PBE predicts that orthorhombic LaAlRu [#74] has a first-shell La bond distance (max.) of 2.809 Å.

PBE gives orthorhombic KLaSi4 [#47] (+1% biaxial strain in the (100) plane) a first-shell La bond distance (max.) of 3.404 Å and a perpendicular strain ε_⊥ along the (100) normal of -0.516 %.

PBE predicts that monoclinic La2YLuO6 [#6] (-1% uniaxial strain along [001]) has a first-shell La bond distance (max.) of 2.751 Å and a mean lateral strain ε_lat of 0.650 %.

PBEsol gives triclinic YLaSiGeO7 [#1] a first-shell La bond distance (max.) of 2.586 Å.

r²SCAN gives orthorhombic LaAsTe [#62] (+3.6% biaxial strain in the (001) plane) a first-shell La bond distance (max.) of 3.353 Å and a perpendicular strain ε_⊥ along the (001) normal of -2.451 %.

r²SCAN gives Ba2LaCu3O7 [Pmmm] a first-shell La bond distance (max.) of 2.516 Å.

PBEsol gives monoclinic La2Ru3Fe3Si4 [#10] (-1.5% uniaxial strain along [010]) a first-shell La bond distance (max.) of 3.576 Å and a mean lateral strain ε_lat of 0.602 %.

PBEsol gives orthorhombic La4Mn3FeSi4 [#25] (-1.5% biaxial strain in the (001) plane) a first-shell La bond distance (max.) of 3.419 Å and a perpendicular strain ε_⊥ along the (001) normal of 2.252 %.